## In2AlGaSe6 (P1, triclinic), under an applied pressure of 6 GPa
GGA-PBEsol results
remark: without LO-TO splitting
ω_max(Γ): 421 cm^-1

## Mg3YCu4 (P4/mmm, tetragonal)
GGA-PBEsol results
V/N: 16.6 Å³/atom

## Sr2Cu2CdO2S2 (I4/mmm, tetragonal), at the lattice parameters of Sr2Cu2ZnO2S2
MS2 results
DOS near EF (about ±0.2 eV): 0.037 states/eV per atom

## WMoRhCu (Pmmm, orthorhombic)
GAM results
DOS near EF (about ±0.2 eV): 1.027 states/eV per atom
average vF: 3.267 10⁵ m/s
direction-averaged Drude plasma frequency: 5.585 eV
(ρλ)_avg over directions: 6.895 10⁻¹⁶ Ω m²

## InAsO2 (R-3m, rhombohedral)
optB86b-vdW results
V/N: 14.8 Å³/atom

## YBiO2S (P3m1), on the lattice of LaBiO2S
DFT-LDA results
theoretical bandgap energy: 2.25 eV

## tetragonal SiS2, uniaxially strained by +2.25% along [110], zero transverse strain
GGA-PBEsol results
strain energy: 1.335 meV atom⁻¹
uniaxial tensile stress (negative in compression): 0.870 GPa

## MoNi5 (Cmmm, orthorhombic)
EAM (force field) results
V/N: 11.5 Å³/atom

## NbPd2Pt (P4/mmm, tetragonal)
MACE-MPA-0 (machine-learned potential) results
C44: 78.01 GPa
νH: 0.322
longitudinal sound speed in the polycrystalline material: 4.661 km/s
transverse acoustic velocity vT in polycrystalline form: 2.390 km/s
Debye temperature from elastic wave velocities: 317.3 K

## FePt2Pd (P4/mmm, tetragonal)
r2SCAN+rVV10 results
remark: not the ground state
V/N: 14.3 Å³/atom

## W5GeSi4 (P4/mmm)
GGA-PBEsol results
V/N: 14.1 Å³/atom

## InGa5Se5S (Cm, monoclinic), under an applied pressure of 1 GPa
r2SCAN+D3(BJ) results
lowest Γ-point phonon frequency excluding acoustic modes (imaginary reported as negative): 56.18 cm^-1

## Ga2GeS (I-42d, tetragonal)
DFT-LDA results
remark: doubtful: it includes the strain energy of another functional's geometry
enthalpy of formation: -0.34 eV per atom

## CaTa2O6 (C2/m, monoclinic)
GGA-PBEsol results
Debye temperature from elastic wave velocities: 392.8 K

## Ge4SSeTe2 (R-3m, rhombohedral)
r2SCAN+rVV10 results
V/N: 23.3 Å³/atom

## RbIrTe2 (P63/mmc, hexagonal)
HSE results
remark: doubtful: it includes the strain energy of another functional's geometry
enthalpy of formation: -0.68 eV per atom

## MnRh2 (C2/m, monoclinic), at the lattice parameters of MnPd2
BLYP results
theoretical bandgap energy: 0.00 eV

## Sn2SSe3 (P-3m1, trigonal)
rVV10 results
theoretical Eg (direct): 0.461 eV

## Mo2S3Te (Pm)
rVV10 results
theoretical bandgap energy: 0.68 eV

## RbLiCaSe2 (I-4m2, tetragonal)
GGA-PBEsol results
V/N: 29.8 Å³/atom

## Co2CuAl (I4/mmm, tetragonal)
r²SCAN results
V/N: 11.8 Å³/atom

## LiAuAl2S4 (I-4, tetragonal)
GGA-PBEsol results
incompressibility: 63 GPa

## In6AlSb7 (I-4m2, tetragonal)
GGA-PBEsol results
lowest Γ-point phonon frequency excluding acoustic modes (imaginary reported as negative): 27.93 cm^-1
κl,avg (300 K): 8.578 W/mK
phonon thermal conductivity perpendicular to the c-axis at room temperature: 9.800 W/mK
average lattice thermal conductivity of the isotopically pure crystal at room temperature: 8.619 W/mK

## HfFe5 (Cmmm, orthorhombic)
GGA-PBEsol results
enthalpy of formation: -0.05 eV per atom

## BAl6N6As (R3m, rhombohedral)
r2SCAN+SOC results
DOS near EF (about ±0.4 eV): 0.059 states/eV per atom

## BaCdBiBr (R-3m, rhombohedral)
HSE results
remark: doubtful: the gap is so narrow that the bands may be inverted
conduction-band effective mass: 0.07 m_0

## In2Ga2N3As (Pmm2, orthorhombic)
PET-OMat-S (machine-learned potential) results
Debye temperature from elastic wave velocities: 362.7 K

## BaW2O6 (C2/m, monoclinic)
PET-MAD-S 1.6 (machine-learned potential) results
remark: without LO-TO splitting
ω_max(Γ): 765 cm^-1

## Ti5Ir (P4/mmm)
HSE results
enthalpy of formation: -0.36 eV per atom

## InAgSe2 (P2/m, monoclinic)
PET-OMat-S (machine-learned potential) results
enthalpy of formation: -0.34 eV per atom
experiment: InAgSe2 (I-42d): formation enthalpy -241.8 kJ/mol

## Tl2ICl (Pm, monoclinic)
r2SCAN+rVV10+SOC results
energy of mixing ΔE_mix (reference states: TlI and TlCl, both in space group Cmcm): 42.35 meV atom⁻¹

## Y2Si2Se7 (C2/m, monoclinic)
GGA-PBEsol results
lowest Γ-point phonon frequency excluding acoustic modes (imaginary reported as negative): -121.7 cm^-1